Calculated properties

InGaZnO<sub>4</sub> in the amorphous state, In atom (bonded to 5 O; 2.07 Å from the defect) at an O vacancy (charge +2; the missing O was bonded to 1 In and 2 Ga; nearest metals In at 2.1 Å, Ga at 2.6 Å, Ga at 2.7 Å, Ga at 2.8 Å and Zn at 3.0 Å) | LAK on r2SCAN geometries (remark: such values missed their lab check, which had only other elements; a learned potential made the glass; includes a lasting rearrangement of the glass) | ¹¹⁵In quadrupolar coupling constant C_Q -173 MHz